DFT results

PET-OMat-S (machine-learned potential) predicts that LaYScGaC [Pmmm] (+1.6% isotropic strain within the (001) plane) has a V/N of 23.5 A^3/atom.
r²SCAN predicts that In4Ga2N3As3 [P3m1] has a V/N of 19.9 A^3/atom.